Calculated properties

Ni2S3 in R-3m, at 4.5 GPa; PBEsol+DMFT; largest persistent d-electron local moment in the paramagnet 0.054 μ_B; maximum instantaneous local moment of a d shell 1.039 μ_B; m*/m_band 1.147
K2CeAg2S4 in C2/m, no. 12; r2SCAN (remark: doubtful); reciprocal of the direction-averaged inverse hole effective mass 1.147 m_0